Compound & Space group & Functional & Result \\
\hline
LiAc2HS3 & Immm & r²SCAN shifted to the HSE06 gap & refractive index at 589 nm (along a) 2.55; refractive index at 589 nm (along b) 2.50; refractive index at 589 nm (along c) 2.60 \\
Ca2ScCrO6 & P2_1/c, No. 14 & r²SCAN+U & mean electron effective mass 1.10 m_e \\
BaPdAsO6 & P312, No. 149 & r2SCAN & mean Bader basin volume (Ba) 25.9 Å³; mean Bader basin volume (Pd) 10.8 Å³; mean Bader basin volume (As) 5.9 Å³; mean Bader basin volume (O) 14.3 Å³ \\
PdTeCl2 & P-1 & r²SCAN+rVV10 & electrons per atom (filled shells, Cl 3p) 5.4; band centre from the valence band top (filled shells, Cl 3p) -2.77 eV \\